Computed values

According to HSE06, Rb2Er2TeS6 (#12) (remark: 4f levels left out) has a calculated direct gap Eg^dir of 3.15 eV. At the r2SCAN+rVV10 level, BaMnSbF (#129) shows a Vzz at the F nucleus of 0.031 ×10²¹ V/m² and an electric field gradient asymmetry η at the fluorine nucleus of 0.00.